Calculated properties

r2SCAN+rVV10 gives 4H SiC(11-20) on Pnma SrCaSn(100) an ideal work of separation of 1.18 J/m^2, a shortest film–substrate distance of 2.44 angstrom and an interface dipole barrier of 2.85 eV.
r2SCAN+rVV10 gives the InP (110)/Bi2O2Te (103) interface an ideal work of separation of 0.619 J/m^2, a shortest film–substrate distance of 2.22 angstrom and an interface dipole barrier of 0.428 eV.
r2SCAN+rVV10 gives the Mg (0001)/NiTe2 (0001) interface an ideal work of separation of 1.09 J/m^2, a shortest film–substrate distance of 2.81 angstrom and a work function difference (Mg minus NiTe2) of -0.798 eV.
r2SCAN+rVV10 gives the InP (100)/LaP (100) interface an ideal work of separation of 1.51 J/m^2, a shortest film–substrate distance of 2.16 angstrom and an interface dipole barrier of 2.39 eV.
r2SCAN+rVV10 predicts that I-42d AgInSe2(110) on Fm-3m Cs2SnCl6(110) has an ideal work of separation of 0.134 J/m^2, a shortest film–substrate distance of 2.76 angstrom and an interface dipole barrier of 0.648 eV.
r2SCAN+rVV10 gives Fm-3m CaO(100) on P63/mmc Al5C3N(0001) an ideal work of separation of 0.835 J/m^2, a shortest film–substrate distance of 1.89 angstrom and an interface dipole barrier of -2.20 eV.
r2SCAN+rVV10 predicts that the ZnTe (110)/LiTa3O8 (110) interface has an ideal work of separation of 0.303 J/m^2, a shortest film–substrate distance of 2.01 angstrom and an interface dipole barrier of 0.928 eV.
r2SCAN+rVV10 predicts that Im-3m Na(110) on F-43m CdSe(110) (remark: this method failed a lab check: work of separation) has an ideal work of separation of 0.914 J/m^2.